Task: estimate the r2SCAN meta-GGA result for the coincidence interface of Cu(111) with O-terminated α-Al2O3(0001) (matched at 13:4 surface cells, rotated by 13.9°, Al2O3 strained by -4.2% and -4.2%) (remark: an idealized interface; the partner is strained, as a thick film wouldn't be).
Answer: lowest formation energy of an interfacial Cu vacancy (against bulk Cu) 0.09 eV and lowest formation energy of an interfacial Cu interstitial (against bulk Cu) 0.33 eV